{"formula": "tetragonal Cu3ZnGa2", "sg": "P4/mmm", "xc": "PET-OMat-S (machine-learned potential)", "remark": "doubtful: the cell is unstable against strain in DFT", "elastic constant C11 [GPa]": 89.78, "elastic constant C12 [GPa]": 98.91, "elastic constant C13 [GPa]": 92.53, "elastic constant C33 [GPa]": 149.9, "elastic constant C44 [GPa]": 50.39}